Computed values

Si(110), with one H on each top Si atom versus amorphous SiO2 with 4.1 OH per nm², initial uptake of AsH3 with no inhibitor, gas-phase precursor at a pressure of 10 Pa by transition-state theory on ωB97M-V//r2SCAN+rVV10 (no better than guessing on published processes) (remark: r2SCAN+rVV10 missed its lab check on sticking probabilities; first steps on ideal surfaces, not a film's selectivity; one patch of a glass that a learned potential made; the limits are for a further step that takes 1 s or no time; the slab has a lower form; this approach missed its lab check on selectivity) => lower limit of log10 of the uptake rate on H-terminated Si(110) over that on SiO2 (400 °C) -1.0, lower limit of log10 of the uptake rate on H-terminated Si(110) over that on SiO2 (500 °C) -1.5, lower limit of log10 of the uptake rate on H-terminated Si(110) over that on SiO2 (600 °C) -1.3, upper limit of log10 of the uptake rate on H-terminated Si(110) over that on SiO2 (400 °C) 2.3, upper limit of log10 of the uptake rate on H-terminated Si(110) over that on SiO2 (500 °C) 1.4, upper limit of log10 of the uptake rate on H-terminated Si(110) over that on SiO2 (600 °C) 1.2